First-principles data

formula & space group & case & theory & remark & result \\
\hline
cubic HfFe$_5$ & F$\bar{4}$3m & substitutional Zr impurity at the Hf site, 1 of 4 replaced & WC & - & electronic density of states near the Fermi level (within about 0.4 eV) 0.984 states/eV per atom; degree of spin polarisation around E$_F$ -26.19 %; net spin magnetisation per cell 39 μB; largest single-site spin moment (m$_{max}$) 2.735 μB \\
hexagonal NbMnAs & P$\bar{6}$2m & neutral Mn-on-As antisite (next to 3 Mn and 6 Nb), calculated in a cell of 27 atoms & HISS & not the ground state & largest single-site spin moment (m$_{max}$) 4.079 μB \\